DFT results

a-InGaZnO4 (low density, 5.24 g/cc), O atom (bonded to 2 In, 1 Ga and 1 Zn; 3.45 Å from the defect) at interstitial H (charge -1; as H on metal; nearest metals Zn at 1.7 Å, Zn at 1.8 Å, In at 3.1 Å, In at 3.4 Å and Zn at 3.7 Å) | LAK on r2SCAN geometries (remark: such values missed their lab check; a learned potential made the glass; the structure isn't a minimum in HSE06; usually not the lowest form at this charge; includes a lasting rearrangement of the glass) | quadrupole coupling C_Q of ¹⁷O: -2.68 MHz